{"formula": "hydrogen-passivated Si0.5Ge0.5(100)-(2×1) surface with a single H on every dimer atom", "case": "reaction Ge-H* + MoO2Cl2 → Ge-(MoO2Cl2·H)*, in-plane cell area 1.22 nm², pressure of the gas 10 Pa", "xc": "transition-state theory on rev-vdW-DF2//r2SCAN+rVV10", "remark": "this method missed its lab check on sticking probabilities; one random arrangement of the alloy; the product can fall back, so it assumes a further step that takes 1 s; with estimated vibrations", "log10 of the site-normalised net rate (s⁻¹) at 150 °C, parallel reactions not considered": -12.7, "log10 of the site-normalised net rate (s⁻¹) at 250 °C, parallel reactions not considered": -12.8, "log10 of the site-normalised net rate (s⁻¹) at 350 °C, parallel reactions not considered": -12.9, "log10 of the site-normalised net rate (s⁻¹) at 450 °C, parallel reactions not considered": -13.0}
{"formula": "2×1 reconstruction of Si(100) with one NH2 and one H coadsorbed on each dimer and NH2 at the same end of every dimer in a row", "case": "reaction MoOCl4 → MoCl4* + O*, in-plane cell area 1.18 nm²", "xc": "HSE06-D3(BJ)//r2SCAN+rVV10", "remark": "r2SCAN+rVV10 missed its lab check on barriers", "E_TS − E(separated reactants) [eV]": -0.84}
{"formula": "a-HfO2 with a surface OH coverage of 6.7 per nm²", "case": "reaction HfCl4 → HfCl3* + Cl* at a full inhibitor layer of FC6H4NH2 (bound by FC6H4NH2 + OH* → C6H5NF* + H2O; 3.3 per nm²), in-plane cell area 1.19 nm²", "xc": "optB88-vdW//r2SCAN+rVV10", "remark": "not checked against measurements; one patch of a glass that a learned potential made", "final-state energy with products adsorbed, relative to reactants at infinite separation [eV]": -1.52}
{"formula": "clean TiN(100)", "case": "reaction Mo(cht)(CO)3 → C10H7MoO3* + H* (by C-H scission, on the surface's metal atoms; Mo(cht)(CO)3 = tricarbonyl(cycloheptatriene)molybdenum) at a full inhibitor layer of acetylacetone (enol) (bound by Hacac → C5H7O2* + ½ H2; 3.4 per nm²), in-plane cell area 1.78 nm², pressure of the gas 10 Pa", "xc": "transition-state theory on r2SCAN+rVV10", "remark": "not checked against measurements; from a constrained structure, not a true saddle; its electronic state is in doubt; with estimated vibrations", "log10(A / s⁻¹) for the reaction from the adsorbed state at 250 °C": 10.8, "decadic logarithm of the rate coefficient in s⁻¹ for reaction out of the adsorbed state at 250 °C": -35.3}
{"formula": "pristine Pt(111)", "case": "H2O adsorbed on a full inhibitor layer of acetic acid (bound by AcOH → C2H3O2* + ½ H2; 7.2 per nm²), in-plane cell area 1.67 nm²", "xc": "r2SCAN+rVV10", "remark": "includes a rearrangement of the surface", "change in surface dipole moment per simulation cell upon adsorption (positive when its positive end faces outward) [e Å]": -0.18, "work-function shift on adsorption [eV]": 0.19, "ZPE correction to the adsorption energy [eV]": 0.11, "ΔS_ads (harmonic, 250 °C, 1 bar) [J/(mol K)]": -144}
{"formula": "amorphous SiO2 with 4.1 OH per nm², carrying the product of O-H* + Ru(EtCp)(NC4H4) → O-Ru(EtCp)* + pyrrole", "case": "reaction Ru(EtCp)* + H2 → RuH(EtCp)* + H* (with that H on an atom that held the fragment), 1.45 nm² cell", "xc": "rev-vdW-DF2//r2SCAN+rVV10", "remark": "not checked against measurements; one patch of a glass that a learned potential made; the precursor's own reaction is doubtful; the slab has a lower form", "final-state energy with products adsorbed, relative to reactants at infinite separation [eV]": 0.53}
{"formula": "amorphous Si3N4 with 4.3 NH2 and 4.3 NH per nm², carrying the product of RuCpEt(CO)2 → RuC9H10O2* (with new covalent bonds)", "case": "reaction Ru(C5H5)Et(CO)2* + H2 → RuHEt(CO)2* + CpH, in-plane cell area 1.16 nm², pressure of the gas 10 Pa", "xc": "transition-state theory on HSE06-D3(BJ)//r2SCAN+rVV10", "remark": "not checked against measurements; its edge-sharing tetrahedra may be unusually reactive; one patch of a glass that a learned potential made; the reference surface relaxed to a lower form; the slab has a lower form", "log10 of the site-normalised net rate (s⁻¹) at 150 °C, parallel reactions not considered": -17.1, "log10 of the site-normalised net rate (s⁻¹) at 250 °C, parallel reactions not considered": -13.2, "log10 of the site-normalised net rate (s⁻¹) at 350 °C, parallel reactions not considered": -10.6, "log10 of the site-normalised net rate (s⁻¹) at 450 °C, parallel reactions not considered": -8.7}
{"formula": "hydroxylated m-ZrO2(-111) slab carrying 4.5 bridging OH per nm²", "case": "reaction O-H* + Ru(C6H6)(chd) → O-Ru(chd)(C6H6·H)* (Ru(C6H6)(chd) = (benzene)(1,3-cyclohexadiene)ruthenium), in-plane cell area 1.33 nm²", "xc": "ωB97M-V//r2SCAN+rVV10", "remark": "not checked against measurements", "energy of the adsorbed products relative to the separated reactants, with surface annealing [eV]": 0.44}
{"formula": "(0001) surface of wurtzite CoO bearing 5.7 bridging OH groups per square nanometre, representing cobalt native oxide", "case": "HfCl4 adsorbed on a full inhibitor layer of butanethiol (bound by BuSH + OH* → C4H9S* + H2O; 5.7 per nm²), less one molecule per cell,, in-plane cell area 1.40 nm², pressure of the gas 10 Pa", "xc": "transition-state theory on HSE06-D3(BJ)//r2SCAN+rVV10", "remark": "not checked against measurements; with estimated vibrations", "log10 of the equilibrium fractional coverage by the intact molecule at 250 °C, ignoring reactions": -3.1}
{"formula": "pristine Ru(0001)", "case": "tetrakis(dimethylamido)hafnium adsorbed on a full inhibitor layer of 1,3-diisopropylimidazol-2-ylidene (bound by IiPr → C9H15N2* + ½ H2; 1.9 per nm²), in-plane cell area 1.57 nm², pressure of the gas 10 Pa", "xc": "transition-state theory on r2SCAN+rVV10", "remark": "not checked against measurements; with estimated vibrations", "log10 of the equilibrium fractional coverage by the intact molecule at 250 °C, ignoring reactions": -8.7}
{"formula": "pristine W(110)", "case": "reaction MoF6 → MoF5* + F* at a full inhibitor layer of ethanol (bound by EtOH → C2H5O* + ½ H2; 6.7 per nm²), in-plane cell area 1.48 nm²", "xc": "rev-vdW-DF2//r2SCAN+rVV10", "remark": "not checked against measurements", "final-state energy with products adsorbed, relative to reactants at infinite separation [eV]": -2.01}
{"formula": "bare TaN(100), cubic phase, distorted", "case": "reaction hexyne → C6H10* (in which its C bonds to the surface's N; hexyne = 3-hexyne), in-plane cell area 1.54 nm²", "xc": "rev-vdW-DF2//r2SCAN+rVV10", "remark": "r2SCAN+rVV10 missed its lab check on barriers; a structure isn't fully relaxed; its electronic state is in doubt; the ideal slab's distortion is peculiar to this cell", "surface reaction barrier starting from the adsorbed state [eV]": 1.35, "E_TS − E(separated reactants) [eV]": -0.72}
{"formula": "pristine Cu(111)", "case": "full inhibitor layer of isopropanol (bound by iPrOH → C3H7O* + ½ H2), A = 1.48 nm², θ = 3.4 molecules nm⁻²", "xc": "r2SCAN+rVV10", "electron work function [eV]": 3.33}
{"formula": "amorphous WO3 with 4.1 OH per nm² (a model of tungsten's native oxide)", "case": "tricarbonyl(trimethylenemethane)ruthenium adsorbed on a full inhibitor layer of 3-hexyne (bound by hexyne + H* → C6H11*; 2.7 per nm²), 1.46 nm² cell, gas at 10 Pa", "xc": "transition-state theory on rev-vdW-DF2//r2SCAN+rVV10", "remark": "not checked against measurements; one patch of a glass that a learned potential made; with estimated vibrations", "log10 of the equilibrium fractional coverage by the intact molecule at 250 °C, ignoring reactions": -8.9}
{"formula": "disordered RuO2 layer on Ru(0001), with 3.8 OH per nm² (a model of ruthenium's native oxide)", "case": "reaction Mo(NtBu)2(NMe2)2 → C12H29MoN4* + H* (by C-H scission; Mo(NtBu)2(NMe2)2 = bis(tert-butylimido)bis(dimethylamido)molybdenum), 1.57 nm² cell, gas at 10 Pa", "xc": "transition-state theory on rev-vdW-DF2//r2SCAN+rVV10", "remark": "this method missed its lab check on sticking probabilities; includes a change of the surface's moments; its electronic state is in doubt; one patch of a glass that a learned potential made; with estimated vibrations", "decadic logarithm of the rate coefficient in s⁻¹ for reaction out of the adsorbed state at 250 °C": 2.9}
{"formula": "hydroxylated rutile SnO2(110), with 4.7 terminal OH and 4.7 bridging OH per nm²", "case": "reaction O-H* + MoCl5 → O-MoCl4* + HCl at a full inhibitor layer of (dimethylamino)trimethylsilane (bound by SiMe3(NMe2) + H* → SiC3H9* + C2H7N; 2.3 per nm²), less one molecule per cell,, 1.29 nm² cell, gas at 10 Pa", "xc": "transition-state theory on r2SCAN+rVV10", "remark": "not checked against measurements; sensitive to the slab's thickness; with estimated vibrations", "log10 of the site-normalised net rate (s⁻¹) at 250 °C, parallel reactions not considered": 4.1, "log10 of the site-normalised net rate (s⁻¹) at 400 °C, parallel reactions not considered": 3.7, "log10 of the site-normalised net rate (s⁻¹) at 550 °C, parallel reactions not considered": 3.1}
{"formula": "Mo(110) surface covered by half a monolayer of oxygen on triply coordinated sites in a (2×1) pattern", "case": "reaction Ru(EtCp)2 → C14H17Ru* + H* (by C-H scission, on the surface's metal atoms; Ru(EtCp)2 = bis(ethylcyclopentadienyl)ruthenium) at a full inhibitor layer of (dimethylamino)trimethylsilane (bound by SiMe3(NMe2) → SiC3H9* + C2H6N*; 1.1 per nm²), less one molecule per cell,, in-plane cell area 1.82 nm², pressure of the gas 10 Pa", "xc": "transition-state theory on optB88-vdW//r2SCAN+rVV10", "remark": "not checked against measurements; assumes that the H is carried off; with estimated vibrations", "log10 of the site-normalised net rate (s⁻¹) at 150 °C, parallel reactions not considered": 3.3, "log10 of the site-normalised net rate (s⁻¹) at 250 °C, parallel reactions not considered": 2.8, "log10 of the site-normalised net rate (s⁻¹) at 350 °C, parallel reactions not considered": 2.2}
{"formula": "amorphous MoO3 with 4.1 OH/nm² (model of the native oxide on Mo)", "case": "reaction Ru(EtCp)2 → C14H17Ru* + H* (by C-H scission, and then H2O leaves to the gas; Ru(EtCp)2 = bis(ethylcyclopentadienyl)ruthenium) at a full inhibitor layer of butanethiol (bound by BuSH + OH* → C4H9S* + H2O; 4.1 per nm²), less one molecule per cell,, in-plane cell area 1.46 nm², pressure of the gas 10 Pa", "xc": "transition-state theory on r2SCAN+rVV10", "remark": "not checked against measurements; one patch of a glass that a learned potential made; with estimated vibrations", "log10(A / s⁻¹) for the reaction from the adsorbed state at 250 °C": 11.2, "decadic logarithm of the rate coefficient in s⁻¹ for reaction out of the adsorbed state at 250 °C": -6.8}
{"formula": "pristine Ir(111)", "case": "tetrakis(dimethylamido)hafnium adsorbed, in-plane cell area 1.02 nm², pressure of the gas 10 Pa", "xc": "transition-state theory on rev-vdW-DF2//r2SCAN+rVV10", "remark": "this method missed its lab check on desorption", "log10 of the equilibrium fractional coverage by the intact molecule at 250 °C, ignoring reactions": 0.0}
{"formula": "clean NiSi(010) facet (space group No. 62 in the Pnma setting, shortest lattice vector b)", "case": "reaction MoO2Cl2 → MoOCl2* + O*, in-plane cell area 1.13 nm²", "xc": "RPBE//r2SCAN+rVV10", "remark": "r2SCAN+rVV10 missed its lab check on barriers; other bonds change too; the slab has a lower form", "E_TS − E(separated reactants) [eV]": -0.12}
{"formula": "a-Al2O3 with a surface OH coverage of 7.2 per nm²", "case": "Mo(CO)6 adsorbed on a full inhibitor layer of trimethoxy(phenyl)silane (bound by SiPh(OMe)3 + H* → SiC8H11O2* + CH4O; 1.8 per nm²), in-plane cell area 1.11 nm²", "xc": "transition-state theory on optB88-vdW//r2SCAN+rVV10", "remark": "not checked against measurements; one patch of a glass that a learned potential made; the slab has a lower form; with estimated vibrations", "Arrhenius E_des for intact molecular desorption at 250 °C [eV]": 0.66, "decadic logarithm of the molecular desorption rate constant in s⁻¹ at 150 °C": 8.6, "decadic logarithm of the molecular desorption rate constant in s⁻¹ at 250 °C": 10.1, "decadic logarithm of the molecular desorption rate constant in s⁻¹ at 350 °C": 11.1}